DFT results

Task: estimate the r2SCAN with HSE06 band edges result for a vacant oxygen site in Bi₂O₆Sr in No. 162.
Answer: emission width at 300 K (hole capture at charge +1) 0.54 eV

Q: What does r2SCAN meta-GGA give for a substitutionally disordered alloy of Nb₀.₂₃₃W₀.₇₆₇B in No. 63?
A: The mixing energy is -15.7 meV/atom, the interaction parameter is -0.175 eV per shared site, the density is 13.64 g/cm³ and the volume above Vegard's law is -0.3 %.

Q: What does r2SCAN with HSE06 band edges give for nitrogen at the oxygen position in B₆O₁₈RhSr₆Y in No. 148 (Wyckoff site 18f, x = 0.04, y = 0.16, z = 0.39)?
A: The unpaired electrons (charge +1) is 0.00, the unpaired electrons (charge 0) is 1 and the unpaired electrons (charge -1) is 0.00.

Task: estimate the r2SCAN meta-GGA result for ZnGa2SiAs4 in I-42m.
Answer: formation energy -0.37 eV/atom

Task: estimate the r2SCAN+rVV10 with HSE06 band edges result for a vacant phosphorus site in P₂Sr₂Zn in No. 36 (lattice site 4a (0 0.44 0.8), growth environment most favourable for its incorporation) (remark: further charges may be stable).
Answer: formation energy with Fermi level in mid gap 1.21 eV

Task: estimate the r2SCAN+rVV10 with HSE06 band edges result for the sulfur self-interstitial in AcBi₃S₆ in No. 11 (remark: further charges may be stable).
Answer: emission width at 300 K (electron capture at charge +3) 0.30 eV

Task: estimate the r2SCAN+rVV10 with HSE06 band edges result for nitrogen at the tellurium position in alpha-GaGeTe (at the defect's most favorable μ limit).
Answer: formation energy with Fermi level in mid gap 1.54 eV

Q: What does r2SCAN meta-GGA give for the CoPu₃(021) surface in No. 63 (Pu-terminated, with PuCo beneath)?
A: The outer atoms move out from slab middle (Pu) is -0.27 Å.

Q: What does r2SCAN meta-GGA give for the Fe₃Ir(001) surface in No. 123 (terminated by a half layer of Fe, with FeIr beneath)?
A: The work function is 3.76 eV.

Task: estimate the r2SCAN meta-GGA result for diffusion of the Hf_Ga-Va_Ga complex in GaN (2- charge state).
Answer: migration barrier (within the (0 0 1) plane) 2.51 eV, top of the highest hop in which the guest moves 2.03 eV and upper bound on the migration barrier (in all three dimensions) 2.55 eV

Task: estimate the r2SCAN with HSE06 band edges result for Co on Al's site in Al4C2SeS in I-4 (in the growth that favours it most).
Answer: formation energy with Fermi level at valence band top (charge +2) 2.16 eV, formation energy with Fermi level at valence band top (charge +1) 2.38 eV, formation energy with Fermi level at valence band top (charge 0) 3.04 eV, formation energy with Fermi level at valence band top (charge -1) 4.67 eV and formation energy with Fermi level at valence band top (charge -2) 7.76 eV

Q: What does r2SCAN with HSE06 band edges give for Sm vacancy in K3Sm(PO4)2 in P21/m (remark: further charges may be stable; By its imaginary polar vibration the perfect crystal would distort at 0 K, and these numbers are for the undistorted form)?
A: The unpaired electrons outside 4f shells (charge -2) is 1 and the unpaired electrons outside 4f shells (charge -3) is 0.00.